HISS gives an antimony-on-gallium substitution in zinc-blende GaP (space group F4̄3m, #216) (total spin moment of 0 μB in the +2 charge state and 1 μB in the +1 charge state) (remark: such barriers missed their lab check, and real ones can be far lower) an electron capture barrier from Marcus theory (initial charge state +2) of 0.63 eV, a classical hole-capture energy barrier from the crossing of the configuration-coordinate curves, initial charge +1 of 0.92 eV and a nonradiative hole capture barrier in the Marcus approximation, charge state +1 before capture of 0.88 eV.